compound  space group  system  theory  theoretical bandgap energy [eV]
GaGeMn  P4/nmm  sheared by +2.25% between the [110] and [001] axes  PBEsol+DMFT  0.0